TASK gives β-quartz GeO<sub>2</sub> a conduction-band effective mass of 0.42 m_0.
PET-OMat-S (machine-learned potential) predicts that ZnCuPtSc [F-43m] has a lowest zone-center optical phonon frequency (negative if imaginary) of 85.82 cm-1.
WC gives Sn<sub>2</sub>Rh<sub>3</sub>Ca [P6/mmm] (constrained to the CaRh<sub>3</sub>Ge<sub>2</sub> lattice) (remark: doubtful) a DOS within ~0.2 eV of E<sub>F</sub> of 0.262 states/eV per atom.
MACE-MPA-0 (machine-learned potential) gives Cu<sub>3</sub>Co<sub>4</sub>Ru [Pmmm] a lowest zone-center optical phonon frequency (negative if imaginary) of 110.2 cm-1.
LDA+U predicts that CrCa<sub>2</sub>O<sub>3</sub>Br [P4/nmm] (remark: not the ground state) has a maximum local spin moment of 2.808 μB.
HSE06+D3(BJ) predicts that C<sub>6</sub>H<sub>8</sub>Br<sub>4</sub>Hg<sub>2</sub>N<sub>2</sub> [P-1] (constrained to the C<sub>6</sub>H<sub>8</sub>Cl<sub>4</sub>Hg<sub>2</sub>N<sub>2</sub> lattice) has a computed minimum vertical band gap of 3.604 eV, a G<sub>VRH</sub> of 6.29 GPa, an isotropic Young's modulus in the Voigt–Reuss–Hill (VRH) scheme of 17.07 GPa and a Poisson's ratio (Hill) of 0.357.
rev-vdW-DF2 predicts that W2V2S5Te3 [Pm] has a mean atomic volume of 21 Å³/atom.
PET-OMat-S (machine-learned potential) predicts that ZrTaGaC [P-6m2] has a G<sub>VRH</sub> of 92.98 GPa, an isotropic Young's modulus in the Voigt–Reuss–Hill (VRH) scheme of 230.8 GPa, a highest zone-center phonon frequency of the computed cell of 637.3 cm-1, a total energy with respect to the P-3m1 configuration with 0% unlike-atom pairs of 9.220 meV atom⁻¹, a Poisson's ratio (Hill) of 0.241 and an isotropic aggregate V<sub>P</sub> of 5.394 km/s.